O vacancy with extra NH, near the a-HfO2/a-InGa3Zn2O8 interface, z = 0.7 Å into amorphous InGa3Zn2O8, with z = 0 at interface 1 / DFT-r2SCAN (remark: one site in one model; the glass itself may hold the carrier; the passivant doesn't stay bonded at the defect; the defect moves or rebonds away from this site; includes a wider rearrangement of the stack; the same calculation in HSE06 missed its lab check) / +6/+5 CTL referenced to the VBM of amorphous InGa3Zn2O8 1.20 eV